Simulation summary

ωB97X-D3(BJ) run on gas-phase ligand exchange Ir(acac)(cod) + AlI3 → Ir(cod)I + Al(acac)I2, acac: acetylacetonate, cod: 1,5-cyclooctadiene finished: Ir-O distance (reacting bond in the first reactant) = 2.06 Å, Ir-O Mayer bond order (reacting bond in the first reactant) = 0.87, Hirshfeld charge on the Ir in the first reactant = 0.20 e, Al-I distance (reacting bond in the second reactant) = 2.43 Å, Al-I Mayer bond order (reacting bond in the second reactant) = 1.29, Hirshfeld charge on the Al in the second reactant = 0.35 e